DFT results

Formula; Symmetry; System; Method; Remark; Result
Nb-Rh compound NbRh; P2/m; substitutional gold on the rhodium site (AuRh) (site 2 of 2), 1 out of 12; r²SCAN; -; "unit-cell edge length a 4.882 angstrom; cell length b 2.839 angstrom; c 7.018 angstrom; average nearest-neighbor distance at the 12-coordinate dopant site 2.864 angstrom; volume change per atom 0.742 %"
LaIr4B4 (lanthanum iridium boride); P42/n; (001) surface plane, 7.9 Å thick film; HSE; -; work function φ 4.29 eV
NiAu; P4/nmm; (001) surface, 13.9 Å film; HSE; -; work function φ 4.81 eV
BaPdO3; C2/m; -; MACE-MPA-0+D3(BJ) (machine-learned potential); -; V/N 15.1 Å³/atom
Ta6W5Al; C2/m; Re substituting for W (site 3 of 3), 1 in 10; PET-OMat-S (machine-learned potential); -; substitution energy E_sub -0.68 eV
Ga8Se3S5; P3m1; neutral sulfur vacancy (VS) (site 2 of 5), 48-atom cell, chemical potentials of the pure elements; MACE-MPA-0+D3(BJ) (machine-learned potential); -; E_f 2.94 eV
Hf3ZrIn3; P63/m; (0001) surface, 12.5 Å film; r²SCAN; -; E_surf 1.33 J/m^2
ScHf2N3; P-3m1; -; r²SCAN+SOC; doubtful: it includes the strain energy of another functional's geometry; enthalpy of formation -2.04 eV per atom
TaRuCoZn; F-43m; (110) surface, 4.2 Å film; BLYP; doubtful: it includes the strain energy of another functional's geometry; E_surf 1.77 J/m^2
BaRhCuSn2; F222; -; r²SCAN+SOC; -; density of states within about 0.4 eV of the Fermi energy 0.646 states/eV per atom
YZr5Ti6Ir6; Cm; middle pair; vdW-DF2; doubtful: it includes the strain energy of another functional's geometry; pair interaction energy E_int (negative values indicate attraction) -0.024 eV
InAl6Sb7 (indium aluminum antimonide); R3m; neutral aluminum vacancy (VAl) (site 6 of 6), 42 atoms/cell; HSE; doubtful; "calculated widest gap in the density of states around E_F 0.754 eV; M_tot per cell 0.500 μB; maximum atom-resolved spin moment 0.134 μB"
LuH2Br; -; neutral Lu vacancy in a sheet, 32-atom cell, from the pure elements; r²SCAN+rVV10; -; E_f 6.83 eV
K3ZrNb2O9 (potassium zirconium niobium oxide); P-3m1; substitutional antimony on the niobium site (SbNb), 1 out of 6; r²SCAN; -; density of states within about 0.4 eV of the Fermi energy 0.390 states/eV per atom
HfTiTe4 (hafnium titanium telluride); Imma; (110) surface plane, 8.3 Å thick film; r²SCAN; -; "mean distance to the closest neighbouring atom 2.744 angstrom; slab thickness d between the centres of the outermost atoms 6.247 angstrom; shortest interatomic distance d_min 2.669 angstrom"
BeCd3S4 (beryllium cadmium sulfide); I-42m; (100) surface plane, 14.0 Å thick film; HSEsol; -; ionization potential 6.78 eV
6H-BaFeO3; P63/mmc; neutral iron vacancy (VFe) (site 1 of 2), 30-atom cell, chemical potentials of the pure elements; r²SCAN; doubtful; E_f 4.82 eV
V-Rh compound V15Rh; Pm-3m; -; r²SCAN; -; density of states within about 0.4 eV of the Fermi energy 1.385 states/eV per atom
Y3ScO6 (yttrium scandium oxide); R-3; substitutional gold on the scandium site (AuSc) (site 1 of 2), 1 out of 4; r²SCAN; -; "unit-cell edge length a 9.487 angstrom; c 10.95 angstrom; average nearest-neighbor distance at the 6-coordinate dopant site 2.195 angstrom; volume change per atom 0.821 %"
Ag-Al compound Ag2Al; Cm; neutral aluminum vacancy (VAl) (site 1 of 2), 36 atoms/cell; r²SCAN; -; density of states within about 0.4 eV of the Fermi energy 0.274 states/eV per atom
TiCu2Al; P2/m; neutral Al-on-Cu antisite (next to 4 Al, 6 Cu and 2 Ti), 36-atom cell, from the pure elements; GGA-PBEsol; -; E_f -0.55 eV
Y2GeMoO8; I-4; La substituting for Y (site 2 of 2), 25% La; GGA-PBEsol; -; "calculated widest gap in the density of states around E_F 2.313 eV; calculated gap between the highest occupied and lowest unoccupied levels 2.313 eV"
Ga2AlSb3 (gallium aluminum antimonide); Pmm2; neutral antimony vacancy (VSb) (site 1 of 4), 24-atom cell, chemical potentials of the pure elements; r²SCAN+D3(BJ); doubtful: it includes the strain energy of another functional's geometry; E_f 3.70 eV
LiCrBr4; P2/m; -; HISS; -; maximum atom-resolved spin moment 3.059 μB